Calculated properties

Within RPBE, the (0001) surface of YIr₃ in R3̄m is found to have a nitrogen adsorption energy calculated with the RPBE functional of -0.54 eV, an oxygen adsorption energy calculated with the RPBE functional of -0.94 eV and a RPBE adsorption energy difference E_ads(N) − E_ads(O) of 0.40 eV.